| Crystal | Symmetry | Case | Functional | Result | expt. |
|---|---|---|---|---|---|
| TaW2Al8 | C2/m | - | r2SCAN meta-GGA | magnetic moment 0.00 μB per atom | - |
| PtPdPo<sub>2</sub> | #164 | - | r²SCAN+rVV10 | atomic volume 23.3 Å³ per atom | - |
| MoV<sub>4</sub>O<sub>13</sub> | #1 | - | HSE06 hybrid DFT | computed bandgap 2.82 eV | - |
| willemite-II Si3N4 | I-43d | - | r2SCAN meta-GGA | effective mass of electrons 0.80 mₑ | Si3N4 (amorphous): electron mass = 0.5 m_e (film, approximate value) |
| CdHgI<sub>4</sub> | #115 | - | vdW-DF-cx | magnetic moment 0.00 μB per atom | - |
| FeMoP<sub>2</sub> | #194 | without spin polarization | r2SCAN meta-GGA | atomic volume 13.0 Å³ per atom | - |
| HfTiMo2 | Fm-3m | - | r2SCAN meta-GGA | magnetic moment 0.00 μB per atom | - |
| Zr<sub>2</sub>P<sub>3</sub>S | #99 | - | GGA-PBEsol | ω<sub>p</sub>,min over all directions 1.30 eV; ħω_p (largest principal component) 5.66 eV; root mean square Fermi velocity 7.74 10⁵ m/s; ρλ product 19.8 10⁻¹⁶ Ω m²; product of bulk resistivity and mean free path along the most favourable axis 13.8 10⁻¹⁶ Ω m²; resistivity scaling figure of merit ρ<sub>0</sub> × λ (worst axis) 147.1 10⁻¹⁶ Ω m² | - |
| SnCoSc | #62 | - | r2SCAN meta-GGA | computed bandgap 0.00 eV | - |
| tetragonal CuI | - | temperature: 300, bands: hse06, doping: 19 | Boltzmann transport at a constant relaxation time (r²SCAN's bands fitted to HSE06's, with spin-orbit coupling) | CRTA Seebeck coefficient α at n<sub>h</sub> = 10¹⁹ cm⁻³ and T = 300 K 201 μV K⁻¹; conductivity effective mass m*<sub>c</sub> for 10¹⁹ cm⁻³ p-type doping at room temperature 0.50 mₑ; Fermi surface complexity factor at a hole concentration of 10¹⁹ cm⁻³ and 300 K 0.90; maximum p-type power factor at room temperature (τ = 10 fs) 2.5 μW/(cm K²); (S²σ)_max for hole doping along the highest-PF axis (CRTA, τ = 10 fs, T = 300 K) 2.8 μW/(cm K²); best-to-worst-axis S²σ ratio at room temperature, at the hole concentration that maximizes the best-axis S²σ 1.4 | - |
| In<sub>4</sub>La<sub>3</sub>Ge | #140 | - | PBEsol, Reuss's bound at 300 K | Reuss lower bound on the bulk modulus at room temperature from GGA-PBEsol 57.1 GPa | - |
| BaLuTe2 | R-3m | - | r²SCAN+rVV10, for the best-conducting or the mean polarisation | lowest plasmon energy for the electric field along the most conductive direction or averaged over directions 11.64 eV | - |
| CdSb | #61 | - | r²SCAN+rVV10 | maximum eigenvalue of the hole effective-mass tensor 0.56 mₑ; vertical energy spacing from the valence band edge to the next band below 0.26 eV; minimum interband spacing to the next-higher band over near-edge electron states 0.28 eV; minimum splitting between the top two valence bands near the VBM 0.00 eV; average effective mass of the heavier carrier 0.23 mₑ; contrast between the preferred directions of electrons and holes 4.0 | hole mass = 0.1 m_e (300 K) |
| TaO<sub>3</sub>CN | #12 | - | r²SCAN+rVV10 | atomic volume 14.6 Å³ per atom | - |
| Nb<sub>2</sub>Cu<sub>3</sub>Li<sub>3</sub>S<sub>8</sub> | #199 | - | HSE06 hybrid DFT | computed bandgap 2.99 eV | - |
| Rh<sub>7</sub>Ti | #225 | - | r2SCAN meta-GGA | magnetic moment 0.00 μB per atom | - |
| ZrUC<sub>2</sub> | #166 | - | r2SCAN meta-GGA | magnetic moment 0.00 μB per atom | - |
| WNbNaO<sub>6</sub> | #146 | - | r2SCAN meta-GGA | formation energy per atom -2.55 eV per atom | - |
| AlNb<sub>2</sub>Sb<sub>3</sub> | #115 | - | r2SCAN meta-GGA | mass density 7.81 g cm⁻³; ΔE vs. competing phases 24 meV per atom; E<sub>coh</sub> per atom 4.35 eV per atom; total density of states (TDOS) at E<sub>F</sub> 0.19 per eV per atom | - |
| V<sub>2</sub>UO<sub>8</sub> | #12 | - | r²SCAN+rVV10 | static dielectric constant 67.8 | - |
| TaWO<sub>6</sub>H | #8 | - | r²SCAN+rVV10 | mass density 6.91 g cm⁻³; E<sub>coh</sub> per atom 6.42 eV per atom | - |
| zircon-type ScAsO4 | I41/amd | - | G₀W₀@r²SCAN | min. E<sub>g</sub>^dir (G0W0, r2SCAN start) 6.85 eV; G₀W₀/r²SCAN gap difference E<sub>g</sub>(direct) − E<sub>g</sub>(fundamental) 0.00 eV | - |
| GaNiSi | #216 | - | GGA-PBE | atomic volume 14.3 Å³ per atom | - |
| CdTi<sub>3</sub>B<sub>4</sub> | #166 | - | r2SCAN meta-GGA | atomic volume 11.2 Å³ per atom | - |
| La2GeI2 | P-3m1 | - | r²SCAN+rVV10 | static dielectric constant 25.7 | - |
| alpha-GaGeTe | - | temperature: 600, doping: 20 | a constant relaxation time in r²SCAN with spin-orbit coupling | constant-relaxation-time thermoelectric power for 10²⁰ electrons/cm³ at 600 K -185 μV K⁻¹; p-type Seebeck coefficient S (CRTA, p = 10²⁰ cm⁻³, T = 600 K) 95 μV K⁻¹ | - |
| Cs2MgHgBr6 | Fm-3m | - | r²SCAN+rVV10 | effective mass of electrons 0.21 mₑ | - |
| Sc<sub>2</sub>H<sub>3</sub> | #115 | - | GGA-PBEsol | atomic volume 10.5 Å³ per atom | - |
| BaLi<sub>12</sub>Ge<sub>4</sub> | #204 | - | r2SCAN meta-GGA | mass density 1.92 g cm⁻³; ΔE vs. competing phases 271 meV per atom; E<sub>coh</sub> per atom 2.27 eV per atom; total density of states (TDOS) at E<sub>F</sub> 0.58 per eV per atom | - |
| KBa4Ta3S12 | P1 | - | r²SCAN+rVV10 | compression modulus 24 GPa | - |
| AuPtNb | #44 | - | GGA-PBEsol | intrinsic resistivity at 300 K 21.9 μΩ cm | - |
| ScTi4C2N3 | R-3m | - | r2SCAN meta-GGA | atomic volume 10.1 Å³ per atom | - |